Simulation summary

Formula  Space group  System  Functional  Remark  Surface energy γ [J/m²]
(100) tetragonal Sc4Ru3Fe surface  I4/mmm  4.5 Å thick film  PBEsol  -  1.79
(100) tetragonal Sc5In2Al surface  I4/mmm  6.7 Å thick film  r²SCAN  -  1.16
(11-20) rhombohedral potassium hydrosulfide surface  R3m  4.9 Å thick film  r²SCAN  -  0.24
(101) tetragonal Ca5Mg4Y surface  P4/mmm  15.2 Å thick film  optB88-vdW  doubtful: it includes the strain energy of another functional's geometry  0.87
(111) cubic MgGa3 surface  Pm-3m  9.5 Å thick film  PET-OMAD-S (machine-learned potential)  -  0.54
(110) orthorhombic TiVO4 surface  C2221  9.2 Å thick film  HSE06  doubtful: it includes the strain energy of another functional's geometry  0.79
(100) tetragonal CaRuNiGa2 surface  I-4m2  4.1 Å thick film  MACE-MPA-0 (machine-learned potential)  -  1.07
(11-20) rhombohedral Ni2AuSn4 surface  R-3m  10.5 Å thick film  HSE06  doubtful: it includes the strain energy of another functional's geometry  0.90
(11-20) rhombohedral Ti2Mo3 surface  R-3m  8.8 Å thick film  PET-OMat-S (machine-learned potential)  -  2.23
YAu3Ga2  C2/m  (110) surface, 8.5 Å film  PET-MAD-S 1.6 (machine-learned potential)  -  1.20
TaNb9  P4/mmm  (110) surface, 4.6 Å film  HSE12s  doubtful: it includes the strain energy of another functional's geometry  2.34
Mg3Zn2  Immm  (100) surface, 8.8 Å film  MS0  doubtful: it includes the strain energy of another functional's geometry  0.92
(110) tetragonal WIr surface  P4/mmm  11.7 Å thick film  PET-OMat-S (machine-learned potential)  -  3.28
(0001) rhombohedral Ag4Cu surface  R-3m  11.4 Å thick film  HSE12s  doubtful: it includes the strain energy of another functional's geometry  0.75
Li5NBr2  Immm  (010) surface, 6.0 Å film  HISS  doubtful: it includes the strain energy of another functional's geometry  0.34
(10-10) trigonal Hf4CN3 surface  P-3m1  13.6 Å thick film  PBEsol  -  2.60
(100) monoclinic ordered In2S1.5Se1.5 surface  C2  14.7 Å thick film  TM  doubtful: it includes the strain energy of another functional's geometry  0.43
(110) cubic MgPtCuIn surface  F-43m  6.7 Å thick film  SevenNet-0 (machine-learned potential)  -  0.79
(11-20) rhombohedral CaLa2P surface  R-3m  6.0 Å thick film  HSE06  doubtful: it includes the strain energy of another functional's geometry  0.78
(001) orthorhombic TiV5W6 surface  Immm  19.5 Å thick film  rMS-RPBEl  doubtful: it includes the strain energy of another functional's geometry  3.06
(11-20) hexagonal ScAgGe surface  P-6m2  10.8 Å thick film  HISS  doubtful: it includes the strain energy of another functional's geometry  1.37
(010) monoclinic Rb4IrO4 surface  C2/m  9.7 Å thick film  PBEsol  doubtful: two programs disagree under PBEsol  0.57
(0001) rhombohedral Mg3Zr2 surface  R-3m  12.9 Å thick film  EAM (force field)  -  1.79
Mg3Ga  Pm-3m  (311) surface, 11.7 Å film  LDA  doubtful: it includes the strain energy of another functional's geometry  0.90